rhombohedral LAO, C on the La site / DD-RSH-CAM (remark: this method missed its lab check) / highest thermodynamically stable charge state: 1 e
c-boron nitride, Au in an interstitial position, in the lowest form on its migration path / DFT (r2SCAN) (remark: not checked against measurements) / charge-state +1 relaxation volume, Fermi level pinned to the valence band edge: 24.7 Å3 / relaxation volume for q = +1, EF at the CBM: 25.2 Å3
aluminum nitride, defect pair of Be on the Al site and C on the N site, in its lowest form at each charge / DD-r2SCAN (remark: not checked against measurements) / charge-state -1 relaxation volume, Fermi level pinned to the valence band edge: 0.8 Å3 / relaxation volume for q = -1, EF at the CBM: -6.2 Å3 / linear strain dependence of the formation energy under in-plane biaxial tension on (001), defect charge -1, Fermi level pinned at the valence band edge: -139 meV/% / formation energy strain slope, uniaxial tension ∥ [100], q = -1, EF − E_VBM = 0: -49 meV/%
Al-site Mo at the [1-10] symmetric tilt Σ3 (111) grain boundary in CsCl-type RhAl, substituting on the most open Al site, one solute atom per 0.61 nm² / DFT (r2SCAN) (remark: not checked against measurements) / segregation energy relative to a substitutional site in bulk RhAl (negative = favorable segregation): -0.21 eV
extra O atom at an interstitial site near the amorphous HfO2/amorphous In3GaZn2O8 interface, 1.4 Å into the amorphous HfO2 from interface 2, bonded to 2 Hf + 1 O at charge 0, bonded to 2 Hf + 1 Zn at charge -2 / hybrid DFT (HSE06) (remark: one site in one model; one charge is only metastable; the defect moves or rebonds away from this site; not converged with the cell's size; this method missed its lab check; includes rebonding) / ΔQ between the relaxed geometries of charge states 0 and -1: 23.6 amu^½ Å
the second intermediate in the aqueous cleavage of the Si-O bond of SiF-O at a corner of the prism Si6O9, on the edge between its two triangles, whose other corners bear H (a cluster model of SiO2) by F⁻, 3 further explicit waters, etchant at 1 mol/L, associative path; at this point: adduct / B3LYP-D4/C-PCM / distance between the central Si and the leaving O: 1.727 Å
elementary step Mo(acac)3* → Mo(CH3C(O)CC(CH3)O)(acac)2* + H* on Mo(110) with 14.3 Al nm⁻² preadsorbed, 1.75 nm² cell, acac: acetylacetonate / r2SCAN+rVV10//rev-vdW-DF2 (remark: the same calculation in rev-vdW-DF2 missed its lab check on clean surfaces' barriers; the clean surface was searched harder than the layer; it binds differently on the clean surface) / transition-state destabilisation relative to the clean surface, both energies referenced to the gas (positive = less stable): 5.27 eV
amorphous oxide with a metal composition of In:Ga:Zn = 1:2:1, Ga atom (bonded to 4 O; 3.20 Å from the defect) at an O vacancy with one H 3.3 Å away (charge -1; as H on metal; the missing O was bonded to 2 Ga and 1 Zn; the metals nearest to the vacant site are In at 1.5 Å, Ga at 1.8 Å, Zn at 2.1 Å, In at 3.2 Å and Ga at 3.3 Å) / HSE06 on r2SCAN geometries (remark: such values missed their lab check; a learned potential made the glass; metals trap two of the electrons, and in HSE06 such forms are almost never as stable as charge +1) / ⁷¹Ga NMR quadrupolar coupling parameter C_Q: 10.2 MHz
bulk crystalline MgO [Fm-3m], etch reaction MgO(s) + 2 HCl(g) + 2 PEt3(g) → MgCl2(PEt3)2(g) + H2O(g) / RPBE//r2SCAN+rVV10 (remark: only r2SCAN+rVV10 has a lab check's verdict) / overall reaction energy, normalised to the number of atoms removed: -0.88 eV
a-In-Zn-O (cation ratio In:Zn = 2:1), O atom (bonded to 3 In and 1 Zn; 3.86 Å from the defect) at an O vacancy with one H 3.8 Å away (charge -1; as H on metal; the missing O was bonded to 3 In and 1 Zn; the metals nearest to the vacant site are Zn at 1.8 Å, In at 1.8 Å, In at 2.2 Å, Zn at 2.9 Å and In at 3.2 Å) / DFT (r2SCAN) (remark: such values missed their lab check; a learned potential made the glass; it may ionize in a larger cell; metals trap two of the electrons, and in HSE06 such forms are almost never as stable as charge +1) / ¹⁷O quadrupole coupling C_Q (eQV_zz/h): -1.16 MHz / EFG asymmetry parameter η: 0.44
monoclinic HfO2 [P21/c], Sn on Hf's site next to Ti on Hf's site, charge +1, spin 1/2, about C1 symmetry, nucleus: Hf with 7 O at 2.03 to 2.23 Å, 2.23 Å from the atom with the most spin / r2SCAN on HSE06 geometries / local spin population from Voronoi analysis: -0.012 electrons
elementary step N2H4* → NH2NH* + H* on CH3-covered Ru(0001) with 5.9 preadsorbed CH3 per nm², 1.02 nm² cell / RPBE//rev-vdW-DF2 / activation energy (Ea) relative to the adsorbed reactant state: 0.83 eV / activation energy of the reverse reaction from the separately adsorbed products: 1.41 eV / transition-state destabilisation relative to the clean surface, both energies referenced to the gas (positive = less stable): 0.41 eV